Calculated properties

At the r2SCAN level, TaMoS2Te2 [P3m1] (remark: doubtful: it includes the strain energy of another functional's geometry) shows an E_form of -0.64 eV/atom. According to SevenNet-l3i5 (machine-learned potential), Bi2RuAlO6 [P4/mmm] has an E_form of -1.32 eV/atom. At the PET-MAD-S 1.6+D3(BJ) (machine-learned potential) level, ordered AlSe0.75S0.25 [P3m1] shows an E_form of -0.86 eV/atom. At the PBE level, ordered Zn0.5Cd0.25Hg0.25Te [P-42m] shows an E_form of -0.37 eV/atom. Experimentally, Pb3SO6 (P21/m) has a formation enthalpy of -1373.1 kJ/mol (298 K). According to MACE-MPA-0 (machine-learned potential), Pb3SO6 [P21/m] (remark: doubtful: it includes the strain energy of another functional's geometry) has an E_form of -1.49 eV/atom. At the MACE-MPA-0 (machine-learned potential) level, SiNi6Al [P4/mmm] shows an E_form of -0.44 eV/atom. According to SevenNet-l3i5 (machine-learned potential), Co2Ni3Si10 [I4/mmm] has an E_form of -0.42 eV/atom. Measurements on NbC (Fm-3m) find a formation enthalpy of -33.2 kcal/mol, or -0.72 eV/atom (298 K). At the rSCAN level, rock-salt NbC [Fm-3m] (remark: doubtful: it includes the strain energy of another functional's geometry) shows an E_form of -0.71 eV/atom. At the PBEsol level, HfSn3S8 [R-3m] (remark: doubtful: it includes the strain energy of another functional's geometry) shows an E_form of -0.68 eV/atom. According to r2SCAN, Ge2VSbTe5 [P3m1] (remark: doubtful: it includes the strain energy of another functional's geometry) has an E_form of -0.15 eV/atom. At the PBE level, Nd5Mn14B10 [Fmmm] shows an E_form of -0.23 eV/atom. At the PET-OMAD-S (machine-learned potential) level, ZrTaC2 [Pmmm] shows an E_form of 0.15 eV/atom. According to PBEsol, VSiCSn [P3m1] has an E_form of 0.73 eV/atom. According to PET-OMat-S (machine-learned potential), HfNb [Cmmm] has an E_form of 0.12 eV/atom. According to PBE+U, AgAuCrO4 [Pnma] has an E_form of -1.00 eV/atom. According to PBEsol, YInAlP3 [I4mm] has an E_form of -0.56 eV/atom.